compound & space group & system & theory & mean atomic volume [A^3/atom] \\
\hline
RbSrLaWO6 & F-43m, #216 & - & PBE & 16.1 \\
TlGaAs2 & P4/mmm, #123 & - & PBEsol & 21.5 \\
SmY2O4Cl & P4/mmm & at 3 GPa & PBE & 16.8 \\
ordered Si0.5Ge0.25Sn0.25 & P-4m2, #115 & - & LAK & 25.2 \\
AlB7N8 & Amm2, #38 & - & rev-vdW-DF2 & 9.3 \\
LiIn3 & Pm-3m & - & r2SCAN+D3(BJ)-ATM & 22.4 \\
LaPb2TaO6 & C2/m, #12 & -1.2% (001) biaxial strain & MACE-MPA-0 (machine-learned potential) & 15.7 \\
Pb4Nb2O9 & P-3m1, #164 & at a pressure of 8 GPa & SevenNet-0 (machine-learned potential) & 15.2 \\